Computed values

Q: What does rVV10 give for Ti2Sn3S7Se3 (P3m1) (-1.5% uniaxial strain along [11-20]) (remark: doubtful: the cells may differ in a second way, such as a distortion that only some of them made, so their differences needn't come from the stated change)?
A: The ΔE vs. the undeformed cell is 1.623 meV per atom.

Q: What does HSE06 give for K2V2Br5Cl (Amm2) (remark: not the ground state)?
A: The ΔE_f is -1.76 eV per atom.

Task: estimate the HSE06 result for BaMgCu (P-6m2).
Answer: calculated bandgap 0.00 eV

Task: estimate the TASK result for OsTeSe (Pmn21) (on the lattice of FeTeSe).
Answer: calculated direct band gap 1.427 eV

Q: What does LDA give for vanadium tungsten nitride (VWN2) (Pmm2)?
A: The ΔE_f is -1.13 eV per atom.

Task: estimate the PBEsol result for Au2Cu3 (I4/mmm) (at 3 GPa) (remark: without LO-TO splitting).
Answer: ω_max(Γ) 221 1/cm

Q: What does HSE06 give for HfPtGa (P-6m2) (remark: without LO-TO splitting)?
A: The ω_max(Γ) is 238 1/cm.

Q: What does r2SCAN give for LiClF (I4/mmm)?
A: The calculated direct band gap is 1.888 eV.